DFT results

compound, case, method, remark, E_vac − E_CBM [eV]
MoTe2 (molybdenum(IV) telluride), "2D form, under an in-plane biaxial strain of +2.4%", PBE, -, 4.10
GeSb2Se2Te2, sheet, HSE06, doubtful, 5.23
TlGaSSe, 2D form, LDA, doubtful, 5.49
CdGeCl6, 2D form, SCAN, -, 5.24
TlI (thallium monoiodide), "2D form, under an in-plane biaxial strain of +2%", LDA, -, 2.94
CuInP2Se6, "sheet, +2% uniaxial strain along a shortest lattice vector", HSE06, -, 4.21
ordered Sn0.5Ge0.5S, "2D form, fixed SnGeSe2 cell", LDA, -, 4.01
CdPSe3, "2D form, under an in-plane biaxial strain of +2%", r²SCAN, doubtful, 4.42
GeSe (germanium(II) selenide), "2D form, under an in-plane biaxial strain of +3%", PBE, -, 3.60
ordered Ge0.5Sn0.5Se2, 2D form, PBEsol, -, 5.62
ordered In0.375Ga0.625Se, 2D form, LDA, doubtful, 4.19
BiSbTe3, "2D form, under an in-plane biaxial strain of -3%", HSE06@PBE, doubtful, 3.47
HfSnS2Se2, sheet, HSE06, doubtful, 6.06
Sb2SeTe2, "2D form, under an in-plane biaxial strain of +1.6%", r²SCAN, doubtful, 4.26
Ge2SiP3, "2D form, under an in-plane biaxial strain of +3%", HSE06@PBE, -, 3.96
ordered GaSe0.5S0.5, 2D form, HSE06, doubtful, 3.53
BiSb3Se2Te4, 2D form, PBE+D3(BJ), -, 4.37
TlGaTe2 (thallium gallium ditelluride), "2D form, +1.5% in-plane uniaxial strain perpendicular to the shortest lattice vector", PBE, doubtful, 4.07
MoSSe, 2D form, LDA, doubtful, 4.21
ordered ZrSe1.5S0.5, "2D form, under an in-plane biaxial strain of +1.5%", LDA, -, 5.42
MnBi2Te4, 2D form, rSCAN, -, 3.96
SrBi2Te4, sheet, PBE, -, 4.32
ordered Sn0.5Si0.5SSe, "2D form, fixed SnGeS2Se2 cell", PBE, doubtful, 5.94
SnSb2Te4, 2D form, HSE03, -, 4.18
ordered WS0.5Se1.5, "2D form, -0.8% in-plane uniaxial strain perpendicular to the shortest lattice vector", PBEsol, doubtful, 3.72
WSeTe, 2D form, WC, -, 3.52
SnS (stannous sulfide), 2D form, vdW-DF2, -, 3.19
Y2Sb4Te9, 2D form, r²SCAN, -, 4.19
PbS (lead monosulfide), "2D form, fixed PbSe cell", optB88-vdW, -, 3.16
MoSeTe, 2D form, rVV10, doubtful, 4.73
SnSSe, 2D form, HSE06, doubtful, 5.16
MgI2 (magnesium diiodide), 2D form, PBEsol, -, 2.76